At the HSE level, the (111) surface of Sc6Sn2O (Fm-3m) (10.2 Å film) shows a DOS within ~0.2 eV of E_F of 0.946 states/eV per atom. At the r²SCAN level, the (112̄0) AuCu₃Sn₂Bi₂ surface (P3m1) (10.7 Å film) shows a DOS within ~0.2 eV of E_F of 0.377 states/eV per atom. At the GGA-PBEsol level, the (100) TlCuF₃ surface (I4/mcm) (8.9 Å film) shows a DOS within ~0.2 eV of E_F of 0.264 states/eV per atom. According to N12, the (100) Ba₃LaO₄ surface (I4/mmm) (13.4 Å film) has a DOS within ~0.2 eV of E_F of 0.355 states/eV per atom.